Ca₃F₄Se (space group R3̄m)
functional: DFT-HSE06
theoretical electronic band gap: 3.93 eV

La₂S₆TiW (space group P1̄)
functional: r2SCAN+rVV10
theoretical electronic band gap: 0.00 eV

CoNiPt₂ (space group P4/mmm)
functional: DFT-r2SCAN
theoretical electronic band gap: 0.00 eV

InO₄V (space group Cmmm)
functional: DD-RSH-CAM with spin-orbit coupling
theoretical electronic band gap: 2.57 eV

C21N (space group P-1)
functional: DFT-HSE06
theoretical electronic band gap: 0.34 eV

H₆LiMgRh (space group F4̄3m)
functional: DFT-HSE06
theoretical electronic band gap: 3.77 eV

CuInGe2As4 (space group I-4)
functional: HSE06 with spin-orbit coupling
theoretical electronic band gap: 0.39 eV

AuRuF7 (space group P21/c)
functional: HSE06+D3
theoretical electronic band gap: 2.27 eV